Computed values

- amorphous InGaZnO4, Zn atom (bonded to 4 O; 3.75 Å from the defect) at an O vacancy holding one H (charge +1; as H on metal; the missing O was bonded to 2 Ga and 1 Zn; nearest metals Ga at 1.8 Å, Zn at 2.0 Å, Ga at 2.8 Å, In at 2.9 Å and In at 3.4 Å): LAK on r2SCAN geometries (remark: such values missed their lab check; a learned potential made the glass; includes a lasting rearrangement of the glass) C_Q (e²qQ/h) of ⁶⁷Zn 17.6 MHz